First-principles data

Task: estimate the TASK result for a Si vacancy with added H near the interface of amorphous SiO$_{2}$ on amorphous InGaZnO$_{4}$ (1.8 Å from interface 1 on the amorphous SiO$_{2}$ side) (remark: one site in one model; one charge is only metastable; the passivant doesn't stay bonded at the defect; includes a wider rearrangement of the stack; its depth differs with its charge; a broken-symmetry spin state; the same calculation in HSE06 missed its lab check).
Answer: defect level (+3/+2) above E$_{V}$ of a-InGaZnO$_{4}$ -0.65 eV

Q: What does HSE06 hybrid DFT give for interstitial oxygen near the interface between amorphous Al$_{2}$O$_{3}$ and the underlying amorphous InGaZn$_{4}$O$_{7}$ (0.7 Å into the amorphous Al2O3 from interface 1, bonded to 1 Al + 3 Zn at charge +1, bonded to 1 Al + 1 Ga + 1 Zn at charge -2) (remark: one site in one model; the defect moves or rebonds away from this site)?
A: The net spin moment of the cell at charge 0 is 0.00 μB, the shortest bond length of the O atom, to Al, charge state 0 is 1.751 Å and the q$_{IAO}$(O), charge state 0 is -0.98 e.

Q: What does HSE06 on r2SCAN geometries give for a Ga atom (bonded to 4 O at 1.81 to 1.89 Å) (the lower in coupling of 2 such) in amorphous In-Ga-Zn oxide (In:Ga:Zn = 1:4:1) (defect-free, quenched sample 8) (remark: such values missed their lab check; a learned potential made the glass)?
A: The ⁷¹Ga C_Q is -23.3 MHz.

Task: estimate the GGA-PBEsol result for tetragonal (P42/nmc) HfO2 with S on 6.25% of the anion sites (stress-free, Hf32O60S4 cell) (remark: the same calculation in r2SCAN+rVV10 missed its lab check; the tetragonal cell is distorted, and is tetragonal only on average; linear only in small fields).
Answer: orientationally averaged static dielectric constant, clamped cell 38.3, smallest principal component of the clamped static dielectric tensor 21.4, intermediate principal component of the static permittivity tensor (clamped) 35.7 and greatest principal value of the static relative permittivity tensor at zero strain change 57.8

Q: What does r2SCAN ΔSCF give for a complex of a Zr dopant on an Al site and a Ga dopant on an Al site in alpha-aluminum oxide (charge -1, atom: Ga with 3 O at 1.92 Å, part of the defect) (remark: such values missed their lab check, which had only other elements)?
A: The Ga 2p core-level binding energy shift relative to substitutional Ga on the Al site in charge state 0 is -2.12 eV, the initial-state component of the Ga 2p XPS chemical shift, referenced to gallium substituting for aluminum in the 0 charge state is -1.48 eV and the final-state contribution to the Ga 2p core-level shift relative to Ga on the Al site in charge state 0 is -0.64 eV.

Task: estimate the PW6B95-D3(BJ)//ωB97X-D3(BJ) result for the reactant complex (RC) for WBr₅ + (CH₃)₃CNH₂ → W((CH₃)₃CNH)Br₄ + HBr (protolysis, gas phase) (spin doublet) (remark: not checked against measurements; strong spin-orbit coupling is left out).
Answer: enthalpy relative to the separated reactants at 298 K -119.7 kJ/mol

Task: estimate the r2SCAN+rVV10//rev-vdW-DF2 result for CH$_{3}$CH(CH$_{3}$)NC(CH$_{2}$)NC(CH$_{2}$)CH$_{3}$* dissociating to CH$_{3}$C(CH$_{2}$)NC(CH$_{2}$)NC(CH$_{3}$)CH$_{3}$* + H* on Al/Cu-terminated η2-CuAl(001) (b < c < a) (remark: the same calculation in rev-vdW-DF2 missed its lab check).
Answer: activation energy from the adsorbed reactant 1.35 eV

Task: estimate the DD-r2SCAN result for a complex of a Zr dopant on a Sc site and a F dopant on an O site in C-type scandia (minimum-energy configuration at every charge state) (remark: not checked against measurements).
Answer: charge-state transition level (+1/0) referenced to the VBM 5.46 eV, pressure coefficient of the energy separation from the VBM up to the (+1/0) level 13 meV/GPa and d[E$_{C}$ − ε(+1/0)]/dP -4 meV/GPa

Task: estimate the CCSD(T)//ωB97X-D3(BJ) result for the gas-phase reaction Nb(NH$_{2}$)F$_{4}$ + NH$_{3}$ → Nb(NH$_{2}$)$_{2}$F$_{3}$ + HF (remark: the same calculation in ωB97M-V missed its lab check on transition metals' reaction enthalpies).
Answer: Δ$_{r}$H(298 K) 67.3 kJ/mol

Task: estimate the PBEsol on HSE06 geometries result for an O vacancy (charge +2; 5.5 Å into the amorphous HfO2 from the interface; nearest its centre are O at 1.3 Å, Hf at 2.1 Å and Hf at 2.2 Å) in a stack of amorphous HfO$_{2}$ on an amorphous In$_{3}$GaZn$_{2}$O$_{8}$ substrate (remark: atoms' shifts narrowly missed their lab check; one small model of the interface; includes a wider rearrangement of the stack; atoms move off their sites).
Answer: initial-state contribution to the defect-induced O 1s binding-energy shift ΔE$_{B}$ of an individual atom 2.8 Å from the defect center (algebraically lower of 2 distinct shifts at that distance) 0.20 eV, defect-induced O 1s core-level binding energy shift (initial-state approximation, single atom at 2.8 Å from the defect centre, higher-valued of 2 groups there) 0.31 eV, initial-state shift in the 1s binding energy of one oxygen atom caused by the defect centered 2.9 Å away 0.31 eV, initial-state shift in the 1s binding energy of one oxygen atom caused by the defect centered 3.0 Å away 0.19 eV, initial-state shift in the 4f binding energy of one hafnium atom caused by the defect centered 3.2 Å away 0.66 eV and initial-state shift in the 1s binding energy of one oxygen atom caused by the defect centered 3.2 Å away 0.12 eV

Task: estimate the PBEsol on HSE06 geometries result for a complex of a N antisite on the O site and a C dopant on a N site in disilicon dinitride oxide (Cmc2$_{1}$) (charge +1, spin 1/2, about C1 symmetry, nucleus: Si with 4 N at 1.69 to 1.87 Å, 1.87 Å from the atom with the most spin) (remark: the isotropic part lacks core polarization).
Answer: Fermi-contact hyperfine coupling a for silicon-29 11.4 MHz and ²⁹Si anisotropic HFCC A$_{aniso}$ (A∥ = A$_{iso}$ + 2A_aniso) -0.64 MHz

Q: What does GGA-PBEsol give for the band of the symmetric N-H stretch of weakly hydrogen-bonded NH2 bonded to two Hf (one mode per cell) at the reacting site after the step N-H* + MoO2Cl2 → N-MoO2Cl* + HCl on monoclinic HfO$_{2}$(001) after amination, bearing bridging NH$_{2}$ at 3.8 nm⁻² and bridging OH at 3.8 nm⁻² (lateral cell size 1.1 nm²) (remark: the product may have lower forms)?
A: The mean internuclear distance r of the bonds taking part in the stretch is 1.028 Å.

Task: estimate the HISS result for (V_As + H) near the interface of cation-terminated In$_{0.5}$Ga$_{0.5}$As(001) with overlying Al$_{2}$O$_{3}$ (d = 2.0 Å into In$_{0.5}$Ga$_{0.5}$As, measured from interface 1 (Al$_{2}$O$_{3}$ on the upper, cation-terminated (001) face of In$_{0.5}$Ga$_{0.5}$As)) (remark: one site in one model; includes a wider rearrangement of the stack; not checked against measurements).
Answer: binding energy of H relative to a free H atom (positive if bound), charge state 0 before and after binding 2.61 eV, H binding energy E$_{b}$ (free-atom reference, positive if bound, E$_{F}$ at In$_{0.5}$Ga$_{0.5}$As midgap) 2.11 eV and binding energy with respect to free atomic hydrogen for a Fermi level at the In$_{0.5}$Ga$_{0.5}$As conduction-band edge (positive means favourable) 2.52 eV

Q: What does r2SCAN+rVV10 give for the band of the O-H stretch of OH bonded to three La (the lower in wavenumber of 2 such; one mode per cell) at the reacting site before the step O-H* + MoO2Cl2 → O-MoO2Cl* + HCl on hydroxylated (0001) face of La$_{2}$O$_{3}$ in the hexagonal phase with an areal density of 10.0 OH per nm² (lateral cell size 1.2 nm²) (remark: one of several forms of this termination)?
A: The mean internuclear distance r of the bonds taking part in the stretch is 0.964 Å and the axial component of the bond's Cartesian interatomic force constant is 48.8 eV/Å².

Q: What does r2SCAN molecular dynamics give for one impact of a neutral 25 eV H atom on adsorbate-free MgO(100) (incident along the normal, aimed at a point 0.1 Å from the highest Mg atom, on a line that passes 0.10 Å from Mg at the top and 0.09 Å from O 2.1 Å below the top, slab at 0 K, depths below the host's highest atom, negative above it) (remark: the pseudopotentials make the closest collision's repulsion too high; one trajectory, not a mean)?
A: The depth of the incident particle at 0.1 fs is -3.31 Å, the depth of the incident particle at 1 fs is -2.68 Å, the depth of the incident particle at 1.9 fs is -2.05 Å, the depth of the incident particle at 2.9 fs is -1.42 Å, the depth of the incident particle at 3.9 fs is -0.80 Å and the depth of the incident particle at 4.4 fs is -0.61 Å.

Task: estimate the optB88-vdW on rev-vdW-DF2 geometries result for an ordered monolayer of the phosphonic acid C18H39O3P (R-PO(OH)2 → RPO3H* + ½ H2, R = octadecyl) on bare θ-TaN(0001), ending in Ta (Γ = 3.84 molecules nm⁻², 2/cell) (remark: not checked against measurements; the uncoated surface has a lower, rebuilt form; a head's P has sunk onto the metal, so it's no plain phosphonate; a packing that reacted further is lower, so the layer may not last; a proton has passed between the heads, so the equation gives their average form).
Answer: ΔE$_{rxn}$ per molecule (vs uncoated surface + gas, negative if favourable) -5.47 eV